First-principles data

Calculations on Zn2PCl (P3m1) with GGA-PBE (remark: doubtful: it includes the strain energy of another functional's geometry) yield a heat of formation of -0.47 eV atom⁻¹.
Calculations on anti-Ruddlesden-Popper Sr4Sb2O with GGA-PBEsol yield a heat of formation of -1.62 eV atom⁻¹.
Calculations on In2GaSb2Bi (Cm) with TPSS (remark: doubtful: it includes the strain energy of another functional's geometry) yield a heat of formation of -0.02 eV atom⁻¹.
Calculations on Ba2Sb2O5 (P21/c) with SevenNet-l3i5 (machine-learned potential) yield a heat of formation of -2.05 eV atom⁻¹.